{"compound": "interstitial H near the interface of amorphous HfO2 on amorphous In2O3", "system": "3.4 Å into the amorphous HfO2 from interface 1, bonded to 1 O at charge +1, bonded to 2 Hf at charge -1", "method": "DFT-HSE06", "remark": "one site in one model; one charge is only metastable; its depth differs with its charge; this method missed its lab check", "transition level above valence band of amorphous In2O3 (+1/0) [eV]": 5.88, "transition level below conduction band of amorphous In2O3 (+1/0) [eV]": -3.84, "transition level above valence band of amorphous HfO2 (+1/0) [eV]": 6.15, "transition level below conduction band of amorphous HfO2 (+1/0) [eV]": -0.60}